Simulation summary

HSE06 ΔSCF on r²SCAN+rVV10 geometries predicts that a Sn atom (in C6H18N3Sn; bonded to 3 N, and to N of the surface) of the adsorbed product of the step N-H* + Sn(NMe2)4 → N-Sn(NMe2)3* + HNMe2 on α-cristobalite SiO2(101) with 4.9 NH2 per nm² (coverage 0.61 per nm²) (remark: not checked against measurements; one of several forms of this termination; the surface is metastable, as it has a lower form; the product may have lower forms) has a Sn 3d5/2 core-level shift vs. Sn bonded to 4 N in gas-phase tetrakis(dimethylamido)tin of -0.76 eV.
HSE06 ΔSCF on r²SCAN+rVV10 geometries predicts that a Sn atom (in C3H10NOSn; bonded to O, C and N, and to 2 O of the surface) of the adsorbed product of the step O-SnMe(NMe2)2* + H2O → O-SnMe(NMe2)(OH)* + HNMe2 (earlier: SnMe(NMe2)3 binds at O-H and loses NMe2 as HNMe2) on hydroxylated wurtzite ZnO(0001), with 5.6 bridging OH per nm² (coverage 0.92 per nm²) (remark: not checked against measurements; the slab has an unscreened polarization field; the product may have lower forms) has a core-level Sn 3d5/2 binding-energy shift (relative to Sn bonded to 3 N and C in gaseous SnMe(NMe2)3) of -2.01 eV.
PBEsol ΔSCF on r²SCAN+rVV10 geometries gives a Sn atom (in C2H7O3Sn; bonded to 3 O, and to 2 O of the surface) of the adsorbed product of the step O-Sn(OMe)3* + H2O → O-Sn(OH)(OMe)2* + MeOH (earlier: Sn(OMe)4 monomer binds at O-H and loses OMe as MeOH) on InGaZnO₄ (amorphous, 6.9 surface OH per nm²) (θ = 0.86 nm⁻²) (remark: not checked against measurements; one small patch, and a learned potential made the glass; the surface is metastable, as it has a lower form; the product may have lower forms) a core-level Sn 3d5/2 binding-energy shift (relative to Sn bonded to 4 O in gaseous Sn(OMe)4) of -1.13 eV.
PBEsol ΔSCF on r²SCAN+rVV10 geometries gives a surface Sn atom (bonded to 6 O, and to Zn of the adsorbate; 2.1 Å below the adsorbate-free surface's top heavy atom) beside the adsorbed product of the step O-H* + O-ZnEt* → (O)2Zn* + C2H6 (earlier: ZnEt2 binds at O-H and loses Et as C2H6) on hydroxylated rutile SnO₂(110) (OH_t 4.7 nm⁻², OH_br 4.7 nm⁻²) (θ = 0.78 nm⁻²) (remark: its lab check passed, but had no case like this; the product may have lower forms) an EB(Sn 3d5/2) − EB(substrate Sn 3d5/2) of -0.13 eV.